Simulation summary

compound  system  method  remark  Franck–Condon (vertical) transition level from charge -1 to -2, above Ev of a-ZrO2 [eV]  Franck-Condon shift in the final state of the -1 → -2 charge transition [eV]  1D configuration coordinate offset ΔQ, charge states -1/-2 [amu^½ Å]
interstitial O near the interface of amorphous ZrO2 on amorphous Al2O3  5.3 Å into the amorphous ZrO2 from interface 1, bonded to 1 O + 2 Zr at charge +2, bonded to 3 Zr at charge -2  HSE06  one site in one model; a metastable level; the glass itself may hold the carrier; not converged with the cell's size; its depth differs with its charge; this method missed its lab check; includes rebonding  2.81  1.89  5.9